DFT results

We ran TM on RbCsSc2S4 (space group P-6m2, No. 187) and found that its directionally averaged hole effective mass (harmonic mean) is 0.623 m_e.
We ran rVV10 on C10H10Cl2CdN6O2 (space group P-1, No. 2) and found that its VRH shear modulus G is 8.70 GPa, its polycrystalline Young's modulus (Hill) is 23.06 GPa and its Poisson's ratio (Hill) is 0.324.
When CuAu-I ordered InGaAs2 (space group P-4m2) is calculated with DFT-PBEsol, the V/N is 25 Å³/atom.
We ran DFT-r2SCAN on K4NiO4 (space group C2/m, No. 12) (ferromagnetically ordered) and found that its V/N is 18 Å³/atom.
We ran DFT-r2SCAN on KGaBiH (space group P3m1) (remark: doubtful) and found that its avg. 1NN shell distance (Ga site) is 1.637 Å.
When AuAgBr5 (space group C2/m, No. 12) is calculated with rev-vdW-DF2, the V/N is 32 Å³/atom.
When M'-LuTaO4 (space group P2/c) (-1% biaxial strain in the (100) plane) is calculated with HSE06+BSE (remark: doubtful), the exciton binding energy (lowest direct state) is 1.035 eV, the lowest bright exciton energy is 5.073 eV and the n_BSE(589 nm) is 2.213.
When Fe4Pt5Ni (space group P4/mmm, No. 123) (at 1.5 GPa) is calculated with PBEsol+DMFT, the largest paramagnetic-state d-shell local moment at long times is 2.648 μB and the maximum instantaneous local moment of a d shell is 2.861 μB.